DFT results

- FeO$_{6}$PaPt (space group P-31c): DFT-HSE06 computed band gap 2.8 eV
- HfLiMnS$_{4}$ (space group Imma): DFT-r2SCAN computed band gap 0.4 eV
- AgPd(BF4)F2 (space group P1): DFT-r2SCAN computed band gap 1.4 eV
- CaNiGe2Si (space group I4mm): DFT-r2SCAN computed band gap 0.0 eV
- NiO$_{6}$PdTe (space group P4$_{2}$nm): r2SCAN+U computed band gap 0.8 eV
- O$_{5}$Sc$_{6}$ (space group C2/m): DFT-HSE06 computed band gap 0.0 eV
- spinel Cr$_{4}$CuFeS$_{8}$: DFT-HSE06 computed band gap 1.1 eV
- Ca$_{2}$O$_{3}$V (space group P-3m1): GW (G0W0@r2SCAN) computed band gap 3.0 eV